## SrZrSi2O7 (C2)
r²SCAN results
rms displacement along one axis at 298 K (Sr): 0.097 Å
rms displacement along one axis at 298 K (Zr): 0.061 Å
rms displacement along one axis at 298 K (Si): 0.062 Å
rms displacement along one axis at 298 K (O): 0.086 Å

## ζ-vanadium pentoxide (#12)
r²SCAN results
rms displacement along one axis at 298 K (V): 0.076 Å
rms displacement along one axis at 298 K (O): 0.101 Å

## Cu<sub>2</sub>SnSe<sub>2</sub>S (#36)
r²SCAN results
rms displacement along one axis at 298 K (Cu): 0.131 Å
rms displacement along one axis at 298 K (Sn): 0.101 Å
rms displacement along one axis at 298 K (Se): 0.104 Å
rms displacement along one axis at 298 K (S): 0.102 Å

## CaGe<sub>4</sub>O<sub>9</sub> (#5)
r²SCAN results
rms displacement along one axis at 298 K (Ca): 0.096 Å
rms displacement along one axis at 298 K (Ge): 0.066 Å
rms displacement along one axis at 298 K (O): 0.086 Å

## FeGeOS (Pca21)
r²SCAN results
rms displacement along one axis at 298 K (Fe): 0.129 Å
rms displacement along one axis at 298 K (Ge): 0.118 Å
rms displacement along one axis at 298 K (O): 0.126 Å
rms displacement along one axis at 298 K (S): 0.119 Å

## ZnGeAsP (#9)
r²SCAN results
rms displacement along one axis at 298 K (Zn): 0.098 Å
rms displacement along one axis at 298 K (Ge): 0.082 Å
rms displacement along one axis at 298 K (As): 0.083 Å
rms displacement along one axis at 298 K (P): 0.083 Å

## Mg<sub>2</sub>TeSe (#8)
r²SCAN+rVV10 results
rms displacement along one axis at 298 K (Mg): 0.134 Å
rms displacement along one axis at 298 K (Te): 0.127 Å
rms displacement along one axis at 298 K (Se): 0.121 Å

## Al<sub>2</sub>AsP (#115)
r²SCAN results
rms displacement along one axis at 298 K (Al): 0.086 Å
rms displacement along one axis at 298 K (As): 0.080 Å
rms displacement along one axis at 298 K (P): 0.081 Å

## Mn<sub>3</sub>VO<sub>8</sub> (#36)
r²SCAN+U results
rms displacement along one axis at 298 K (Mn): 0.057 Å
rms displacement along one axis at 298 K (V): 0.062 Å
rms displacement along one axis at 298 K (O): 0.068 Å

## InGa<sub>2</sub>F<sub>9</sub> (#150)
r²SCAN results
rms displacement along one axis at 298 K (In): 0.081 Å
rms displacement along one axis at 298 K (Ga): 0.077 Å
rms displacement along one axis at 298 K (F): 0.112 Å

## As<sub>2</sub>Se<sub>2</sub>S (#12)
r²SCAN+rVV10 results
rms displacement along one axis at 298 K (As): 0.130 Å
rms displacement along one axis at 298 K (Se): 0.122 Å
rms displacement along one axis at 298 K (S): 0.111 Å

## CrMoSe<sub>4</sub> (#187)
r²SCAN+rVV10 results
rms displacement along one axis at 298 K (Cr): 0.087 Å
rms displacement along one axis at 298 K (Mo): 0.073 Å
rms displacement along one axis at 298 K (Se): 0.086 Å